Calculated properties

Compound & Symmetry & Theory & Result \\
\hline
magnesium formate dihydrate (C2H6MgO6) & P21/c, no. 14 & r2SCAN+rVV10 & distance to the next valence band 0.00 eV \\
Na2ZnHf2Se6 (sodium zinc hafnium selenide) & C2/m, no. 12 & r2SCAN+rVV10 & volume 24.0 Å³ per atom \\
Sr3P2S8 & P-3m1, no. 164 & r2SCAN meta-GGA & energy above hull 61 meV/atom; cohesive energy 4.12 eV/atom; density 3.11 g/cm³ \\
intermetallic Zr2Zn2Ga & Cmmm, no. 65 & r2SCAN meta-GGA & quadrupole coupling size (Zn) 10.6 MHz; highest NQR line (Zn) 2.87 MHz; field gradient Vzz (Ga) 6.59 ×10²¹ V/m²; field gradient's asymmetry (Ga) 0.89; quadrupole coupling size (Ga) 27.3 MHz; highest NQR line (Ga) 15.3 MHz \\
intermetallic BaMg2In2 & I4/mmm, no. 139 & r2SCAN meta-GGA & interband ε2 (0.5 eV) 27; interband ε2 (0.75 eV) 17; interband ε2 (1 eV) 15; interband ε2 (1.25 eV) 16; interband ε2 (1.5 eV) 18; interband ε2 (2 eV) 18 \\
intermetallic TiRh3Zn2 & Cmmm, no. 65 & r2SCAN meta-GGA & nearest neighbours (Ti–Rh) 2.56 Å; nearest neighbours (Rh–Zn) 2.58 Å \\
intermetallic BaSr11 & P4/mmm, no. 123 & r2SCAN meta-GGA & mean Bader charge (Ba) 0.47 e; mean Bader charge (Sr) -0.04 e \\
NaCu3O2 (sodium copper oxide) & Ibam, no. 72 & r2SCAN meta-GGA & hole mass (along c) 0.84 m_e; hole mass (along a) 1.7 m_e; hole mass (along b) 5.2 m_e \\
Ca2Pd4GaGe3 (calcium palladium gallium germanide) & P-4m2, no. 115 & r2SCAN meta-GGA & shear modulus 25.3 GPa; Young's modulus 70.0 GPa; Poisson ratio 0.38; density 7.04 g/cm³; hydrostatic bulk modulus 97.7 GPa; universal anisotropy index 0.95 \\
CsKPbCl6 (cesium potassium lead chloride) & P312, no. 149 & r2SCAN+rVV10 & energy above hull 95 meV/atom; cohesive energy 2.96 eV/atom; density 2.92 g/cm³; formation energy with spin-orbit coupling -1.524 eV/atom \\
Nb4AlGeC2 & P-6m2, no. 187 & r2SCAN meta-GGA & mean interband ε2 from 800 to 2500 nm 36 \\
intermetallic Mg2Zr3Rh3 & P63/mcm, no. 193 & r2SCAN meta-GGA & interband ε2 (0.5 eV) 85; interband ε2 (0.75 eV) 58; interband ε2 (1 eV) 35; interband ε2 (1.25 eV) 38; interband ε2 (1.5 eV) 26; interband ε2 (2 eV) 23 \\
Na2Li2ZrO4 & C2/m & r2SCAN shifted to the HSE06 gap & refractive index at long wavelengths 1.75; electronic permittivity 3.06; refractive index at 589 nm 1.78; birefringence at long wavelengths 0.109; birefringence at 589 nm 0.119; Abbe number 35 \\
Mg2Se3O8 & C2/c & r2SCAN + SOC & valence spin splitting 0.00 meV; valence spin splitting coefficient α 0.00 eV Å; conduction spin splitting 0.00 meV; conduction spin splitting coefficient α 0.00 eV Å \\
intermetallic Sc2MgRh4Ga & R-3m, no. 166 & r2SCAN meta-GGA & absorption of a small sphere in water (400 to 700 nm) 20 μm²/μm³; absorption of a small sphere in water (700 to 1350 nm) 5.3 μm²/μm³ \\
intermetallic Sr2Ag3Sn2 & C2/m, no. 12 & r2SCAN meta-GGA & reflectance (450 nm) 53 %; reflectance (550 nm) 58 %; reflectance (633 nm) 57 %; reflectance (650 nm) 57 % \\
Cs3Pu2ZrTe6 (cesium plutonium zirconium telluride) & C2/m, no. 12 & r2SCAN+rVV10 & mean electron mass 3.40 electron masses \\
Y2W2O7(TeO3)2 & P-1, no. 2 & r2SCAN meta-GGA & mean Bader charge (Y) 2.35 e; mean Bader charge (W) 3.07 e; mean Bader charge (Te) 2.40 e; mean Bader charge (O) -1.20 e \\
C18H11BrCl2N2O & P-1, no. 2 & r2SCAN+rVV10 & electron density of states mass 4.2 m_e; effective density of conduction states at 300 K 2.2e+20 per cm³; distance to the next conduction band 0.03 eV; hole mass 15 m_e; hole density of states mass 7.1 m_e; effective density of valence states at 300 K 4.8e+20 per cm³ \\
BaZn3F9 (barium zinc fluoride) & P6/mmm, no. 191 & HSE06 hybrid DFT & sizes of the largest moments within atomic spheres (Zn) 0.12 μB; sizes of the largest moments within atomic spheres (F) 0.12 μB \\
CeOF & R-3m & r2SCAN+U shifted to the HSE06 gap & onset of direct absorption at 1 per μm 3.60 eV; calculated onset above band gap 0.19 eV; onset of direct absorption at 10 per μm 7.24 eV; direct absorption at 589 nm 0.00 per μm; efficiency of an ideal solar cell 0.5 μm thick by direct absorption 0.8 % \\
Ba2AuGe3 (barium gold germanide) & P-6m2, no. 187 & r2SCAN meta-GGA & electrons per atom (filled shells, Ge 4p) 3.3; band centre from the Fermi level (filled shells, Ge 4p) -2.43 eV \\
La3SbSe2 & Immm & r2SCAN+rVV10 & electrons per atom (filled shells, La 5d) 2.1; electrons per atom (filled shells, La 4f) 0.2; band centre from the Fermi level (filled shells, La 4f) -2.18 eV; electrons per atom (filled shells, Sb 5s) 1.4; band centre from the Fermi level (filled shells, Sb 5s) -9.41 eV; electrons per atom (filled shells, Sb 5p) 3.6 \\
intermetallic HoTl3 & Pm-3m, no. 221 & r2SCAN meta-GGA & bulk modulus 56 GPa \\